We ran DFT-r2SCAN on an α-In$_2$Se$_3$-type single layer of GaInSeTe$_2$ whose five atomic planes run Te, Ga, Se, In, Te from the bottom up (reversed form, fourfold metal above, in the cell of the polar form with fourfold metal below) (remark: not checked against measurements; the reversed form is unstable) and found that its step in the planar-averaged electrostatic potential, upper vacuum minus lower is 0.821 V.
When an α-In$_2$Se$_3$-type monolayer of Ga$_2$SeTe$_2$ (Se-Ga-Te-Ga-Te from the bottom) (reversed form, fourfold metal above, in the cell of the polar form with fourfold metal below) is calculated with DFT-PBEsol (remark: not checked against measurements), the step in the planar-averaged electrostatic potential, upper vacuum minus lower is 1.221 V.
We ran rev-vdW-DF2 on monolayer GaS on a polar monolayer of CuGaP2Se6 (√3×√3 on 1×1 cells, rotated by 30°, the polar layer strained to fit, the polar layer's dipole away from GaS, which lies on its side without the Cu) (remark: not checked against measurements) and found that its step in the planar-averaged electrostatic potential, upper vacuum minus lower is -0.326 V.
When monolayer PtSe2 on a polar monolayer of CuGaP2Se6 (√3×√3 on 1×1 cells, rotated by 30°, the polar layer strained to fit, the polar layer's dipole away from PtSe2, which lies on its side without the Cu) is calculated with rev-vdW-DF2 (remark: not checked against measurements), the step in the planar-averaged electrostatic potential, upper vacuum minus lower is -0.448 V.